Computed values

Crystal; Case; Functional; Remark; Result
α-quartz SiO₂; vacancy–B complex (V_O–B_Si), charge 0, spin 1/2, about C1 symmetry, nucleus: O with 2 Si at 1.61 to 1.63 Å, 1.63 Å from the atom with the most spin; r2SCAN on HSE06 geometries; in a test radical the isotropic part was over 25% off the all-electron value; "isotropic ¹⁷O hyperfine coupling a -54.2 MHz; axial ¹⁷O hyperfine coupling b (A∥ = a + 2b) -13.0 MHz"
an O vacancy holding one H in amorphous InGaZnO4 of low density (4.75 g/cm³); mean over 3 sites with 1 In + 1 Ga + 1 Zn around the site; HSE06; "a learned potential made the glass; not checked against measurements; leaves out levels buried in the valence band; some of its traps are shallow in r2SCAN, and may ionise in a larger cell"; filled Kohn-Sham defect level relative to the conduction band minimum (charge -1) -0.75 eV